Calculations on a neutral As-on-In antisite (site 8 of 8) in In8PAs3Sb4 (space group Pm) (32-atom cell) with DFT (PBEsol) yield a calculated gap between the highest occupied and lowest unoccupied levels of 0.000 eV.

Calculations on a Bi-for-Mo substitution (BiMo) in ordered W₀.₅Mo₀.₅STe (space group R3m) (1 out of 4) with DFT (PBEsol) (remark: doubtful: the moment doesn't fit the electron count, so bands are partly filled on this k-mesh) yield a calculated gap between the highest occupied and lowest unoccupied levels of 0.000 eV.

Calculations on a Hg-for-In substitution (HgIn) (site 2 of 4) in ordered In₀.₈Al₀.₂P₀.₄As₀.₆ (space group Cm) (1 out of 12) with HSEsol yield a calculated gap between the highest occupied and lowest unoccupied levels of 0.000 eV.

With TM, we obtain for the neutral P vacancy (VP) in ordered In₀.₂₅Ga₀.₇₅P₀.₅Sb₀.₅ (space group P4̄m2) (supercell size: 32 atoms) a calculated gap between the highest occupied and lowest unoccupied levels of 0.000 eV.

With DFT (LDA), we obtain for a neutral S vacancy in Zr2PdS4 (space group I41/amd) (28-atom cell) a calculated gap between the highest occupied and lowest unoccupied levels of 0.000 eV.

With DFT (r2SCAN), we obtain for an In-for-Hg substitution (InHg) (next to 2 Se and 2 Te) in Cd₂Hg₄Se₃Te₃ (space group Cm) (1 out of 12) a calculated gap between the highest occupied and lowest unoccupied levels of 0.000 eV.

Calculations on a Bi-for-Se substitution (BiSe) (next to 3 Mg and 1 Zn) in ordered Mg₀.₂₅Cd₀.₅Zn₀.₂₅Se (space group P3m1) (1 out of 16) with HLE17 yield a calculated gap between the highest occupied and lowest unoccupied levels of 0.000 eV.

Calculations on ordered Sn₀.₅Ge₀.₅Se (space group Cm) with HISS+SOC (remark: doubtful: the k-points may have missed a band edge, or a crossing of bands) yield a calculated gap between the highest occupied and lowest unoccupied levels of 0.161 eV.

With GFN1-xTB (tight binding), we obtain for the neutral F interstitial (Fᵢ) in B₄P₃Sb (space group Amm2) (supercell size: 64 atoms) a calculated gap between the highest occupied and lowest unoccupied levels of 0.000 eV.

With r²SCAN+rVV10, we obtain for Cl substituting for S (site 1 of 5) in Zr2Sn3S5Se5 (space group P1) (1 in 10) a calculated gap between the highest occupied and lowest unoccupied levels of 0.000 eV.

Calculations on the neutral Cl vacancy (VCl) (site 1 of 2) in Ag₂PbSnCl₆ (space group R3) (supercell size: 30 atoms) with TASK yield a calculated gap between the highest occupied and lowest unoccupied levels of 1.244 eV.

With r²SCANh, we obtain for a neutral Br vacancy (5-fold site) in RbCu2Br3 (space group Cmcm) (24-atom cell) a calculated gap between the highest occupied and lowest unoccupied levels of 1.083 eV, a net magnetic moment of the simulation cell (spin only) of 1 Bohr magnetons and a highest spin moment of any atom of 0.124 Bohr magnetons.

With DD-r²SCANH, we obtain for a Li-for-Si substitution (LiSi) in Lu₂SiO₅ (space group P2₁/c) (1 out of 4) a calculated gap between the highest occupied and lowest unoccupied levels of 4.123 eV, a net magnetic moment of the simulation cell (spin only) of 3 Bohr magnetons and a highest spin moment of any atom of 0.737 Bohr magnetons.

With DFT (PBEsol), we obtain for a Mo-for-In substitution (MoIn) in zincblende InSb (space group F4̄3m) (1 out of 16) a calculated gap between the highest occupied and lowest unoccupied levels of 0.000 eV.

With r²SCAN+rVV10, we obtain for the neutral Bi vacancy (VBi) in LiBaBi (space group P4/nmm) (supercell size: 24 atoms) a calculated gap between the highest occupied and lowest unoccupied levels of 0.000 eV.

Calculations on Sb substituting for Mg (site 3 of 3) in Mg3Cd2Zn3S8 (space group Pm) (1 in 6) with r²SCAN0 yield a calculated gap between the highest occupied and lowest unoccupied levels of 1.381 eV, a net magnetic moment of the simulation cell (spin only) of 1 Bohr magnetons and a highest spin moment of any atom of 0.291 Bohr magnetons.